Compound & Symmetry & System & Functional & Unit-cell edge length a [Å] & Unit-cell parameter c [Å] & Average bond length at the dopant site (6 nearest neighbors) [Å] & Relative change in volume per atom [%] \\
\hline
Hf$_{2}$TiS$_{2}$Se$_{4}$ & P-3m1, no. 164 & vanadium incorporated on the Hf sublattice, 1 in 8 & r2SCAN+D3(BJ) & 3.619 & 18.02 & 2.556 & -1.702 \\